{"compound": "Hf2S (dihafnium sulfide)", "space_group": "P63/mmc", "system": "Nb dopant on a Hf site, 1 in 16", "method": "r2SCAN meta-GGA", "substitution energy [eV]": 1.00}
{"compound": "Zr2Ag", "space_group": "I4/mmm", "system": "Au substituting for Ag, 1 in 9", "method": "r2SCAN meta-GGA", "substitution energy [eV]": -1.11}
{"compound": "Al3B3P4As2", "space_group": "Cm", "system": "Ni dopant on an Al site (site 1 of 3), 1 in 6", "method": "PET-OMat-S (machine-learned potential)", "substitution energy [eV]": 0.34}
{"compound": "RhPt2", "space_group": "I4/mmm", "system": "Ni dopant on a Rh site, 1 in 9", "method": "r2SCAN meta-GGA", "remark": "doubtful: it includes the strain energy of another functional's geometry", "substitution energy [eV]": -0.48}
{"compound": "BaSrSn2Se4", "space_group": "P2/m", "system": "I substituting for Se (next to 1 Ba, 3 Sn and 2 Sr), 1 in 16", "method": "DFT (PBEsol)", "substitution energy [eV]": 0.74}
{"compound": "Co (cobalt)", "space_group": "Fm-3m", "system": "substitutional Hf, 1 in 27", "method": "PET-OMat-S (machine-learned potential)", "substitution energy [eV]": -0.06}
{"compound": "red lead (Pb3O4)", "system": "Ag dopant on a Pb site (3-fold site), 1 in 12", "method": "r2SCAN+rVV10", "substitution energy [eV]": 3.25}
{"compound": "Na10SrSn12", "space_group": "I-43m", "system": "Mg dopant on a Na site (4-fold site), 1 in 20", "method": "r2SCAN+SOC", "remark": "doubtful: it includes the strain energy of another functional's geometry", "substitution energy [eV]": 0.82}
{"compound": "MgHgZnS3", "space_group": "C2", "system": "Au dopant on a Hg site, 1 in 5", "method": "DFT (PBEsol)", "remark": "doubtful: it relaxed to a cell whose proportions differ from the given one's by over 8%", "substitution energy [eV]": 1.33}
{"compound": "Ti3AlC", "space_group": "C2/m", "system": "Sb dopant on a Ti site, 1 in 21", "method": "PET-OMat-S (machine-learned potential)", "substitution energy [eV]": 3.76}
{"compound": "Mn5Si3-type Zr5Si3", "system": "Cd dopant on a Zr site (15-fold site), 1 in 20", "method": "SOGGA11", "remark": "doubtful: it includes the strain energy of another functional's geometry", "substitution energy [eV]": 1.72}
{"compound": "YNi5B2", "space_group": "Immm", "system": "Zr dopant on an Y site, 1 in 4", "method": "r2SCAN meta-GGA", "substitution energy [eV]": -0.05}
{"compound": "HfSe3", "space_group": "P21/m", "system": "La substituting for Hf, 1 in 8", "method": "rVV10", "substitution energy [eV]": -0.47}
{"compound": "B6P5Sb", "space_group": "Cm", "system": "S dopant on a P site (site 4 of 5), 1 in 10", "method": "PBEsol+D3", "remark": "doubtful: it includes the strain energy of another functional's geometry", "substitution energy [eV]": 1.04}
{"compound": "FeIr4Co3", "space_group": "C2/m", "system": "Ru dopant on an Ir site, 1 in 16", "method": "DFT (PBEsol)", "remark": "doubtful: it relaxed to a cell whose proportions differ from the given one's by over 8%", "substitution energy [eV]": 0.25}
{"compound": "PtS", "space_group": "P42/m", "system": "Lu substituting for Pt (site 1 of 3), 1 in 16", "method": "DFT-LDA", "remark": "doubtful: it includes the strain energy of another functional's geometry", "substitution energy [eV]": -2.57}
{"compound": "Ti3Pd5", "space_group": "P4/mmm", "system": "As dopant on a Ti site (next to 10 Pd and 4 Ti), 1 in 12", "method": "DFT (PBEsol)", "substitution energy [eV]": 1.30}
{"compound": "VIr3", "space_group": "Pm-3m", "system": "Mn dopant on an Ir site, 1 in 24", "method": "DFT (PBEsol)", "substitution energy [eV]": 0.37}
{"compound": "Yb2MnSe4", "space_group": "I41/amd", "system": "Cr substituting for Mn, 1 in 4", "method": "SevenNet-l3i5 (machine-learned potential)", "substitution energy [eV]": -0.21}
{"compound": "Heusler ZrAu2In", "system": "Pt dopant on an Au site, 1 in 16", "method": "SCAN+rVV10", "remark": "doubtful: it includes the strain energy of another functional's geometry", "substitution energy [eV]": -0.90}
{"compound": "Mg2B", "space_group": "C2/m", "system": "C dopant on a B site, 1 in 18", "method": "HSE06 hybrid DFT", "substitution energy [eV]": 0.85}
{"compound": "SrCuIn3", "space_group": "I4mm", "system": "La dopant on a Sr site, 1 in 5", "method": "r2SCAN+D3(BJ)-ATM+SOC", "remark": "doubtful: it includes the strain energy of another functional's geometry", "substitution energy [eV]": -0.47}
{"compound": "SbGaS2Te", "space_group": "Cc", "system": "I dopant on a Te site, 1 in 6", "method": "DFT (PBEsol)", "substitution energy [eV]": 0.12}
{"compound": "Co2Al5", "space_group": "P63/mmc", "system": "Mn substituting for Co (6-fold site), 1 in 8", "method": "r2SCAN meta-GGA", "substitution energy [eV]": 1.71}
{"compound": "Cu2Al3", "space_group": "P-3m1", "system": "Pd substituting for Cu, 1 in 12", "method": "r2SCAN meta-GGA", "remark": "doubtful", "substitution energy [eV]": -1.71}
{"compound": "D03 Fe3Ga", "system": "Ge dopant on a Ga site, 1 in 8", "method": "r2SCAN meta-GGA", "substitution energy [eV]": 0.22}
{"compound": "indium vanadate-I", "system": "Ta dopant on a vanadium site (site 1 of 2), 1 in 4", "method": "MS1", "remark": "doubtful: it includes the strain energy of another functional's geometry", "substitution energy [eV]": -1.25}
{"compound": "Hf2Sn2S7Se", "space_group": "P3m1", "system": "Pb dopant on a Sn site (next to 6 S), 1 in 6", "method": "DFT-LDA", "remark": "doubtful: it includes the strain energy of another functional's geometry", "substitution energy [eV]": 1.31}
{"compound": "V2CdCl6", "space_group": "C2/m", "system": "Ti dopant on a vanadium site, 1 in 6", "method": "HSE06 hybrid DFT", "remark": "not the ground state; doubtful: it includes the strain energy of another functional's geometry", "substitution energy [eV]": 0.18}
{"compound": "In7As6Sb", "space_group": "P1", "system": "Te substituting for As (site 5 of 6), 1 in 12", "method": "PET-OMat-S (machine-learned potential)", "substitution energy [eV]": -0.21}
{"compound": "Ga7AlSe6S2", "space_group": "P3m1", "system": "Bi dopant on a S site (next to 3 Ga), 1 in 6", "method": "optB88-vdW", "remark": "doubtful: it includes the strain energy of another functional's geometry", "substitution energy [eV]": 2.55}
{"compound": "rock-salt zirconium nitride", "space_group": "Fm-3m", "system": "Re dopant on a Zr site, 1 in 16", "method": "DFT-LDA", "remark": "doubtful: it includes the strain energy of another functional's geometry", "substitution energy [eV]": 5.19}